BaCaSn [Pnma] / HSE06 with spin-orbit coupling, on the junction's k-mesh / calculated energy gap E$_{g}$ of the crystal forming the junction (spin-orbit interaction included): 0.57 eV
AsCu$_{3}$Mg$_{2}$O$_{6}$ [R$\bar{3}$c] / HSE06 with spin-orbit coupling, on the junction's k-mesh / calculated energy gap E$_{g}$ of the crystal forming the junction (spin-orbit interaction included): 2.56 eV
Cs$_{2}$O$_{2}$Pb [P$\bar{1}$] / HSE06 with spin-orbit coupling, on the junction's k-mesh / calculated energy gap E$_{g}$ of the crystal forming the junction (spin-orbit interaction included): 2.69 eV
brizziite (sodium antimonate) / HSE06 with spin-orbit coupling, on the junction's k-mesh / calculated energy gap E$_{g}$ of the crystal forming the junction (spin-orbit interaction included): 4.69 eV
Zn2VN3 [Cmc21] / HSE06 with spin-orbit coupling, on the junction's k-mesh / calculated energy gap E$_{g}$ of the crystal forming the junction (spin-orbit interaction included): 2.34 eV
K2NiP2 [Cmcm], plane: (0 0 1), donors: 5, acceptors: 5, bias: 0.3, permittivity: 3.2 / HSE06 with spin-orbit coupling, on the junction's k-mesh / calculated energy gap E$_{g}$ of the crystal forming the junction (spin-orbit interaction included): 1.91 eV
silver gallium telluride (AgGaTe$_{2}$) [I$\bar{4}$2d] / HSE06 with spin-orbit coupling, on the junction's k-mesh / calculated energy gap E$_{g}$ of the crystal forming the junction (spin-orbit interaction included): 1.02 eV